Simulation summary

| Crystal | Symmetry | System | Functional | Remark | Result |
|---|---|---|---|---|---|
| MoAg | #38 | - | r2SCAN | - | volume 17 Å³ per atom |
| Ba4SeS2Te | #47 | - | HSE06 | - | energy of formation -2.2 eV per atom |
| SrPtTeO6 | P312 | - | r2SCAN | - | energy of formation -1.6 eV per atom |
| LaScCu2O2Te2 | #99 | - | optPBE-vdW | - | energy of formation -1.8 eV per atom |
| Y3LuNi4Sb4 | #215 | - | PBEsol | - | energy of formation -0.9 eV per atom |
| Sc6CoNi3Zn2 | #107 | - | r²SCAN+rVV10 | - | density of states within about 0.4 eV of the Fermi level 0.629 states/eV per atom |
| Sc2AlGaN4 | #12 | - | LDA | - | volume 10 Å³ per atom |
| Ta3Sn2PbSe6 | P-62m | - | MS-PBEl | - | density of states within about 0.4 eV of the Fermi level 0.415 states/eV per atom; energy of mixing from TaSnSe2 and TaPbSe2 in the P-6m2 structure 1.928 meV/atom |
| TlAsSe2 | #160 | fixed TlAsTe2 cell | r2SCAN | without LO-TO splitting | top optical phonon 180 cm⁻¹ |
| SnSi5 | #156 | - | HSE06 | - | theoretical band gap 0.6 eV |
| V3MoRu2 | P4/mmm | - | HSE06 | doubtful: it includes the strain energy of another functional's geometry | energy of formation -0.4 eV per atom |
| ordered Ge0.5Si0.5O2 | #65 | P = 8 GPa | r2SCAN | without LO-TO splitting | top optical phonon 941 cm⁻¹ |
| Cd5Sn3Se8 | #166 | ε_biax = +1.5% in the (0001) plane | LDA | - | density of states within about 0.4 eV of the Fermi level 0.140 states/eV per atom; energy relative to the unstrained cell 3.023 meV/atom; mean in-plane stress, positive in tension 1.388 GPa |
| BaSc3Al8 | P3m1 | - | HSE06 | - | theoretical band gap 0.0 eV |
| BePbCd2S4 | I-42m | - | r2SCAN | - | energy of formation -0.8 eV per atom |
| MoSi | #63 | - | PBEsol | - | electron-phonon coupling constant λ 0.250; electrons' mean free path at 300 K 8.335 nm |
| TaRhCoZn | I-4m2 | - | HSE06 | without LO-TO splitting | top optical phonon 234 cm⁻¹ |
| ScTiAg4 | #123 | - | HSE06 | - | net moment 0.1 μB per atom |
| Cs2MoF5 | #123 | - | r2SCAN | not the ground state | volume 23 Å³ per atom |
| ordered Ta0.5Nb0.5C | #160 | - | r2SCAN | - | energy of formation -0.7 eV per atom |
| GeSi6C | R3m | +2.4% uniaxial strain along [1-100] | r2SCAN | - | theoretical band gap 0.0 eV |
| Pb3Sn3Se2Te4 | #12 | ε_biax = -1.5% in the (010) plane | r2SCAN | - | longest distance from Se to its first shell of neighbours 3.195 Å; strain normal to the (010) plane 0.934 % |
| Cu3SbS2Te2 | Cmm2 | - | PET-OMat-S (machine-learned potential) | - | volume 23 Å³ per atom |
| Mo4C2SiGe | P-6m2 | - | HSE06 | - | density of states within about 0.2 eV of the Fermi level 0.449 states/eV per atom; shear modulus (Hill average) 83.56 GPa; Young's modulus (Hill average) 225.1 GPa; elastic constant C11 339.3 GPa; elastic constant C12 174.2 GPa; elastic constant C13 208.1 GPa |